First-principles data

sapphire (Al2O3), Ge_Al–Cl_O complex, charge -1, spin 1/2, about C1 symmetry, nucleus: Al with 5 O at 1.80 to 1.99 Å and 1 Cl at 2.12 Å, 4.4 Å from the atom with the most spin
functional: HSE06
remark: the isotropic part lacks core polarization
isotropic hyperfine parameter a for ²⁷Al: 15.4 MHz
axial part b of the aluminum-27 hyperfine interaction (A∥ = A_iso + 2b): 1.13 MHz

α-quartz GeO2 (space group P3121), F_O–Al_Ge complex, charge +1, spin 1/2, about C1 symmetry, nucleus: Al with 3 O at 1.68 to 1.82 Å and 1 F at 1.77 Å, part of the defect, 1.82 Å from the atom with the most spin
functional: r²SCAN on HSE06 geometries
remark: HSE06, which gave the structure, may spread the hole too far; the isotropic part lacks core polarization
isotropic hyperfine parameter a for ²⁷Al: -31.7 MHz
axial part b of the aluminum-27 hyperfine interaction (A∥ = A_iso + 2b): 0.64 MHz

AlN, Va_Al–Ge_Al complex, charge 0, spin 1, about C1 symmetry, nucleus: Al with 4 N at 1.87 to 1.89 Å, 1.87 Å from the atom with the most spin, the lower in isotropic coupling's size of 2 such
functional: PBEsol on HSE06 geometries
remark: the isotropic part lacks core polarization
isotropic hyperfine parameter a for ²⁷Al: -11.0 MHz
axial part b of the aluminum-27 hyperfine interaction (A∥ = A_iso + 2b): 0.51 MHz